DFT results

With GAM, we obtain for InAl3P2Bi2 in Amm2 a V/N of 28.5 Å³ per atom.